Simulation summary

## a-InGaZnO₄ at a low density of 4.75 g/cm³, O atom (bonded to 2 In, 1 Ga and 1 Zn at 1.90 to 2.32 Å), non-defective cell, melt-quench realization 7
HSE06 on r²SCAN geometries results
remark: such values missed their lab check; a learned potential made the glass
¹⁷O quadrupole coupling C_Q (eQV_zz/h): -2.35 MHz

## amorphous indium gallium zinc oxide with an atomic ratio of In:Ga:Zn = 1:1:2, O atom (bonded to 2 In, 1 Ga and 1 Zn; 3.39 Å from the defect) at an O vacancy holding one H (charge +1; as H on metal; the missing O was bonded to 2 In and 2 Zn; nearest metals Zn at 1.9 Å, In at 2.1 Å, In at 2.5 Å, Zn at 3.0 Å and Ga at 3.4 Å)
HSE06 on r²SCAN geometries results
remark: such values missed their lab check; a learned potential made the glass; the sign means little, as η is near 1
¹⁷O quadrupole coupling C_Q (eQV_zz/h): -2.10 MHz

## amorphous indium gallium zinc oxide with an atomic ratio of In:Ga:Zn = 2:3:1, O atom (bonded to 1 In and 2 Ga; 3.42 Å from the defect) at interstitial H (charge +1; as a hydroxyl; nearest metals Ga at 2.4 Å, In at 2.6 Å, In at 2.9 Å, Zn at 3.0 Å and Ga at 3.1 Å)
DFT-r2SCAN results
remark: such values missed their lab check; a learned potential made the glass; includes a lasting rearrangement of the glass
¹⁷O quadrupole coupling C_Q (eQV_zz/h): 6.46 MHz
quadrupole asymmetry parameter η: 0.08

## amorphous indium gallium zinc oxide with an atomic ratio of In:Ga:Zn = 2:1:1, O atom (bonded to 1 In, 1 Ga and 1 Zn at 1.88 to 2.09 Å), non-defective cell, melt-quench realization 5
DFT-r2SCAN results
remark: such values missed their lab check; a learned potential made the glass
¹⁷O quadrupole coupling C_Q (eQV_zz/h): 5.41 MHz
quadrupole asymmetry parameter η: 0.07